thermally driven atomic layer deposition of ruthenium on its own (0001) surface with O3 dosed after Ru(cod)(CO)3 (doses: 10 Pa for 2 s then 100 Pa for 10 s, with 5 s purges, cod: 1,5-cyclooctadiene) was studied in a mean-field microkinetic model on RPBE//rev-vdW-DF2 (worse than guessing on published processes) (remark: this model missed its lab check; the model has no sink for the precursor's carbon, so any that stays limits growth; no growth of Ru, with solid C favoured; that may be false, as this functional puts deposition too far uphill), where its net growth per cycle of ruthenium at a deposition temperature of 200 °C equals 0.00 atoms/nm² and its net growth per cycle of ruthenium at a deposition temperature of 300 °C equals 0.00 atoms/nm².